## orthorhombic Y4SiPTeSe [Imma, no. 74], ordered, space group C2/m, 100% unlike pairs
PBEsol results
average DOS within approximately ±0.4 eV of the Fermi level: 0.256 states/eV per atom
Voigt–Reuss–Hill shear modulus: 48.20 GPa
VRH Young's modulus: 119.6 GPa
maximum zone-centre phonon frequency ω_max of the modelled cell: 300.9 cm-1
total energy with respect to the P2/m-ordered phase: 71.81 meV per atom
Hill-averaged Poisson ratio: 0.240